Computed values

Crystal & Space group & System & Functional & Remark & Result \\
\hline
P-doped amorphous SiO2 (PSG) with eight Si atoms for every P atom (simulation cell Si32P4O74) & - & one He atom, site of lowest insertion energy in one supercell, nearest atom of the unperturbed glass 2.97 Å from its center, tightest contact He–O 2.98 Å & PBE0-D3(BJ) on r2SCAN+rVV10 geometries & not checked against measurements; the glass is a bond-switching model & solution energy (from the free gas, negative if bound) -0.04 eV \\
CuAl2 & I4/mcm & interstitial S, most stable site, S next to 4 Al, S taken from H2S with release of H2 & r2SCAN+rVV10 on rescaled r2SCAN geometries & not checked against measurements & solution energy (without zero-point energy) 0.47 eV; solution energy (with zero-point energy from r2SCAN) 0.39 eV \\